Computed values

Task: estimate the r²SCAN+rVV10//rev-vdW-DF2 result for AlI3_ads + CuCl_ads → AlClI3_ads + Cu_ads on mixed Al/Cu-terminated η2-CuAl(001) (b < c < a) (remark: the same calculation in rev-vdW-DF2 missed its lab check; the barrier may be too low, as DFT didn't follow the whole path; the top lies below the separated reactants or products).
Answer: ΔE‡ from the separately adsorbed reactants 0.31 eV

Task: estimate the RPBE//rev-vdW-DF2 result for the Langmuir–Hinshelwood step H2* + F* → HF* + H* on the (321) surface of Mo precovered with 10.8 F per nm² (1.11 nm² cell).
Answer: ΔE‡ from the separately adsorbed reactants 1.11 eV and reverse barrier referenced to the products adsorbed separately 1.01 eV

Task: estimate the optB88-vdW//rev-vdW-DF2 result for the reaction Ru(PhEt)(chd)* + O* → Ru(PhEt)* + cyclo[CH(O)CH2CH2CHCHCH]* on Ru(10-15) (PhEt: ethylbenzene, chd: 1,3-cyclohexadiene) (remark: the same calculation in rev-vdW-DF2 missed its lab check; a bond is so stretched that an adsorbate may be little more than its pieces; an adsorbate's ring lies on the surface, and has nearly left its metal; the saddle is only one stage's, and another may be higher; the barrier may be too low, as DFT didn't follow the whole path; the barrier may be far too high, as the path may not begin at the reactant's lowest pose; the path may not begin at the reactant's pose; DFT didn't follow the whole path; the saddle is mainly another motion than the bond's breaking).
Answer: ΔE‡ from the separately adsorbed reactants 2.81 eV

Task: estimate the rev-vdW-DF2 result for HfI4* + SiCl3* → HfI3* + SiCl3I* over Si-terminated HfSi(210), with the axes ordered b < c < a (remark: this method missed its lab check; close to its periodic image, so may depend on the cell's size; the barrier may be too low, as DFT didn't follow the whole path; a much lower path may exist).
Answer: ΔE‡ from the separately adsorbed reactants 1.69 eV

Task: estimate the optB88-vdW//rev-vdW-DF2 result for the reaction CH3OH* + F* → CH3O* + HF* on Ir(100) (remark: the same calculation in rev-vdW-DF2 missed its lab check; a lower minimum lies just before the saddle; the top lies below the separated reactants or products).
Answer: ΔE‡ from the separately adsorbed reactants -0.06 eV

Q: What does rev-vdW-DF2 give for Si3H8* + Cl* → SiH3SiH2SiH2* + HCl* on Co/Si-terminated CoSi(100) with 8.5 Cl·nm⁻² preadsorbed (1.17 nm² cell) (remark: this method missed its lab check on clean surfaces' barriers; the surface itself rearranges; it may split as it lands; the layer rearranges into a higher form than its reference, and a lower one may exist; the barrier may be too high, as the path starts above the reactants' lowest state)?
A: The ΔE‡ from the separately adsorbed reactants is 1.96 eV.

Task: estimate the RPBE//rev-vdW-DF2 result for the reaction Hf(NH)I3* + H* → Hf(NH)I2* + HI* on Hf/N-terminated HfN(100) (remark: freeing the products takes more than this barrier; a reactant or product has no intact minimum).
Answer: ΔE‡ from the separately adsorbed reactants 2.97 eV

Task: estimate the r²SCAN+rVV10//rev-vdW-DF2 result for the reaction Zr(CH3)2Cp2* + H* → Zr(CH3)2(Cp)* + CpH* on Si-terminated ZrSi2(021) (axes c < a < b) (remark: the same calculation in rev-vdW-DF2 missed its lab check; the saddle is only one stage's, and another may be higher; a much lower path may exist; DFT didn't follow the whole path).
Answer: ΔE‡ from the separately adsorbed reactants 2.71 eV

Task: estimate the r²SCAN+rVV10//rev-vdW-DF2 result for adsorbed Ni(C2H5)Cl + adsorbed H → adsorbed NiCl + adsorbed C2H6 on Al-terminated Ni2Al3(10-11) (remark: the same calculation in rev-vdW-DF2 missed its lab check; the saddle is only one stage's, and another may be higher; DFT didn't follow the whole path).
Answer: ΔE‡ from the separately adsorbed reactants 0.99 eV

Q: What does RPBE//rev-vdW-DF2 give for the reaction RhCp(CO)2* + O* → Rh(CO)2* + cyclo[CH(O)CHCHCHCH]* on Rh(100) (remark: an adsorbate's ring lies on the surface, and has nearly left its metal; the path's real top is probably higher; only an estimate, as no saddle converged)?
A: The ΔE‡ from the separately adsorbed reactants is 1.11 eV.

Task: estimate the optB88-vdW//rev-vdW-DF2 result for the reaction Ti(CH3)Cl3* + H* -> Ti(CH3)Cl2* + HCl* on aluminum-terminated Al3Ti(110) precovered with 17.1 H/nm² (1.4 nm² cell) (remark: the same calculation in rev-vdW-DF2 missed its lab check on clean surfaces' barriers; the barrier may be too high, as the path starts above the reactants' lowest state; the surface itself rearranges; the layer rearranges into a higher form than its reference, and a lower one may exist; the search may have missed a lower arrangement of the layer; a lower path, on which other bonds change too, may exist).
Answer: ΔE‡ from the separately adsorbed reactants 2.36 eV

Q: What does rev-vdW-DF2 give for the reaction Ni(CH2CHCH2)* + H* → Ni* + CH3CHCH2* on Ni/Si-terminated NiSi(010) (axes b < a < c) (remark: this method missed its lab check)?
A: The ΔE‡ from the separately adsorbed reactants is 0.96 eV.

Q: What does r²SCAN+rVV10//rev-vdW-DF2 give for the reaction Cu(CH3CH(CH2)CH3)* + H* → Cu* + CH3CH(CH3)CH3* on Al/Cu-terminated θ-CuAl2(101) (remark: the same calculation in rev-vdW-DF2 missed its lab check; a bond is so stretched that an adsorbate may be little more than its pieces; the barrier may be far too high, as the path may not begin at the reactant's lowest pose; the path may not begin at the reactant's pose)?
A: The ΔE‡ from the separately adsorbed reactants is 1.19 eV.

Q: What does RPBE//rev-vdW-DF2 give for the reaction MoF5* + SiCl3* → MoF4* + SiCl3F* on Mo/Si-terminated tetragonal MoSi2(110)?
A: The ΔE‡ from the separately adsorbed reactants is 0.67 eV.

Task: estimate the optB88-vdW//rev-vdW-DF2 result for the reaction H2O* + O* → 2 OH* on Al/Rh-terminated RhAl(110) precovered with 6.9 Al(CH3) per nm² (1.01 nm² cell) (remark: the same calculation in rev-vdW-DF2 missed its lab check on clean surfaces' barriers; an adsorbed state may be short-lived; the surface itself rearranges; the layer rearranges into a higher form than its reference, and a lower one may exist).
Answer: ΔE‡ from the separately adsorbed reactants 0.56 eV

Task: estimate the r²SCAN+rVV10//rev-vdW-DF2 result for the reaction acac* + HCOOH* → Hacac* + HCOO* on Pt(111) (Hacac: acetylacetone (enol), acac: acetylacetonate) (remark: the same calculation in rev-vdW-DF2 missed its lab check).
Answer: ΔE‡ from the separately adsorbed reactants 0.06 eV

Task: estimate the rev-vdW-DF2 result for the reaction Si3H8* + Cl* → SiH3SiH2SiH2* + HCl* on Si-terminated Mo3Si(110) precovered with 8.9 Cl per nm² (1.35 nm² cell) (remark: this method missed its lab check on clean surfaces' barriers; the layer rearranges into a higher form than its reference, and a lower one may exist; the barrier may be too high, as the path starts above the reactants' lowest state).
Answer: ΔE‡ from the separately adsorbed reactants 3.29 eV

Task: estimate the optB88-vdW//rev-vdW-DF2 result for the reaction CoCl2* + SiH3* → CoCl* + SiH3Cl* on Co/Si-terminated CoSi2(110) (remark: the same calculation in rev-vdW-DF2 missed its lab check; further bonds break past the saddle).
Answer: ΔE‡ from the separately adsorbed reactants 1.04 eV

Q: What does RPBE//rev-vdW-DF2 give for the reaction Ti(N(CH3)2)3(Cp)* + H* → Ti(N(CH3)2)3* + CpH* on Si-terminated TiSi(210) (axes b < c < a) (remark: the path may rise further; a lower path, on which other bonds change too, may exist; an H atom lies under the surface at this top, so a lower path may exist; only an estimate, as no saddle converged)?
A: The ΔE‡ from the separately adsorbed reactants is 0.80 eV.

Task: estimate the r²SCAN+rVV10//rev-vdW-DF2 result for the reaction Ni(CH2CHCH2)(Cp)* + H* → Ni(CH2CHCH2)* + CpH* on Al/Ni-terminated NiAl(110) precovered with 10.7 H per nm² (0.94 nm² cell) (remark: the same calculation in rev-vdW-DF2 missed its lab check on clean surfaces' barriers; the layer rearranges into a higher form than its reference, and a lower one may exist; the path may rise further; only an estimate, as no saddle converged).
Answer: ΔE‡ from the separately adsorbed reactants 1.33 eV

Task: estimate the RPBE//rev-vdW-DF2 result for the reaction Ta(NH2)Cp2* + H* → Ta(NH2)(Cp)* + CpH* on N-terminated ε-TaN(10-11) (remark: only an estimate, as no saddle converged).
Answer: ΔE‡ from the separately adsorbed reactants 1.50 eV

Q: What does rev-vdW-DF2 give for ZrCpCl3* + AlH2* → ZrCpCl2* + AlH2Cl* over the Al-terminated D0₂₃-ZrAl3(110) slab (remark: this method missed its lab check; the barrier may be too low, as DFT didn't follow the whole path)?
A: The ΔE‡ from the separately adsorbed reactants is 0.30 eV.